r²SCAN run on tetragonal PtTi5Zn4 (P4/mmm) (remark: metallic, and in good metals electrons carry most of the heat) finished: Pugh's ratio B/G = 3.17, speed of sound (longitudinal) = 4.96 km s⁻¹, transverse speed of sound = 2.33 km s⁻¹, mean sound speed = 2.63 km s⁻¹, characteristic Debye temperature Θ = 314 K, κL,min = 0.87 W/m·K
r2SCAN+rVV10 run on hexagonal Ba4CuPd2Zn (P-6m2) finished: occupation n_3d per Zn atom = 10, EF-referenced center of mass of the occupied Zn 3d partial DOS = -7.36 eV
r2SCAN+rVV10 run on BaLaMn2Se5 (P4/mmm) finished: ε2^inter(3 eV) = 8.0, ε2^inter(5 eV) = 7.6
r2SCAN+rVV10 run on monoclinic AgCl5Na (C2/c) finished: plasma frequency = 1.42 eV, root-mean-square Fermi velocity = 4.54 ×10⁵ m/s, figure of merit ρ0λ = 120 ×10⁻¹⁶ Ω m², minimum plasma energy ħω_p = 0.21 eV, max. plasma freq. = 2.39 eV, ρ × λ (best axis) = 44.0 ×10⁻¹⁶ Ω m²